formula & space group & system & theory & DOS near E$_F$ (about ±0.2 eV) [states/eV per atom] \\
\hline
ScPd$_7$As$_2$ & I4/mmm, #139 & (100) slab, film thickness 4.0 Å & r²SCAN+D3(BJ) & 0.510 \\